HSE06 on r2SCAN+rVV10 geometries gives monolayer PtSe2 on a polar monolayer of CuBiP2Se6 (√3×√3 on 1×1 cells, rotated by 30°, the polar layer strained to fit, as the polar layer's dipole switches from away from PtSe2 to toward it) (remark: not checked against measurements) a relative electrostatic potential shift ΔV_avg (PtSe2 atomic-site average minus polar-layer atomic-site average) of 0.230 V.